Simulation summary

At the transition-state theory on rev-vdW-DF2//r2SCAN+rVV10 level, the reaction [C4H9S]* + ZrCp(NMe2)3 → NMe2* + [C4H9S]Zr(C5H5)(NMe2)2 (ZrCp(NMe2)3 = (cyclopentadienyl)tris(dimethylamido)zirconium) at a full inhibitor layer of butanethiol (bound by BuSH + OH* → C4H9S* + H2O; 3.3 per nm²), less one molecule per cell, on OH-terminated amorphous HfO2 (6.7 OH nm⁻²) (cell footprint 1.19 nm², gas pressure set to 10 Pa) (remark: not checked against measurements; in the adsorbed product the ligand only bridges to the surface; no saddle was found; one patch of a glass that a learned potential made; the products lie above the transition state; with estimated vibrations) shows a base-10 logarithm of the per-site net rate in s⁻¹ at 150 °C, assuming no competing reactions of -10.0, a base-10 logarithm of the per-site net rate in s⁻¹ at 250 °C, assuming no competing reactions of -7.4 and a base-10 logarithm of the per-site net rate in s⁻¹ at 350 °C, assuming no competing reactions of -5.7.
According to transition-state theory on r2SCAN+rVV10, the reaction MoO2Br2 → MoO2Br* + Br* at a full inhibitor layer of acetylacetone (enol) (bound by Hacac → C5H7O2* + ½ H2; 3.4 per nm²), less one molecule per cell, on bare TiN(100) (1.78 nm² cell, gas at 10 Pa) (remark: not checked against measurements; from a constrained structure, not a true saddle; the adsorbed precursor is ionized, so this holds only at about one per cell; the top may be a constrained point on the way into the layer; with estimated vibrations) has a log10 of the prefactor of the reaction from the adsorbed state in s⁻¹ at 400 °C of 11.5 and a log10 of the rate constant from the adsorbed state in s⁻¹ at 400 °C of 11.7.
According to transition-state theory on r2SCAN+rVV10, the reaction HfCp2Me2 → C12H15Hf* + H* (by C-H scission; HfCp2Me2 = bis(cyclopentadienyl)dimethylhafnium) at a full inhibitor layer of 3-hexyne (bound by hexyne → C6H9* + ½ H2; 3.2 per nm²) on bare Ru(0001) (1.57 nm² cell, gas at 10 Pa) (remark: not checked against measurements; assumes that the H is carried off; the inhibitors move aside, over an unknown barrier; with estimated vibrations) has a base-10 logarithm of the per-site net rate in s⁻¹ at 150 °C, assuming no competing reactions of -25.9, a base-10 logarithm of the per-site net rate in s⁻¹ at 250 °C, assuming no competing reactions of -21.6 and a base-10 logarithm of the per-site net rate in s⁻¹ at 350 °C, assuming no competing reactions of -18.6.
At the transition-state theory on ωB97M-V//r2SCAN+rVV10 level, the reaction N-H* + RuCp2 → N-Ru(C5H5)* + CpH (RuCp2 = bis(cyclopentadienyl)ruthenium) on α-cristobalite SiO2(101) surface with 4.9 NH2 groups per nm² (cell footprint 1.63 nm², gas pressure set to 10 Pa) (remark: r2SCAN+rVV10 missed its lab check on sticking probabilities; a higher saddle may lie on the way; the slab has a lower form; the surface is metastable, as it has a lower form) shows a base-10 logarithm of the per-site net rate in s⁻¹ at 150 °C, assuming no competing reactions of -25.1, a base-10 logarithm of the per-site net rate in s⁻¹ at 250 °C, assuming no competing reactions of -20.4, a base-10 logarithm of the per-site net rate in s⁻¹ at 350 °C, assuming no competing reactions of -17.1 and a base-10 logarithm of the per-site net rate in s⁻¹ at 450 °C, assuming no competing reactions of -14.8.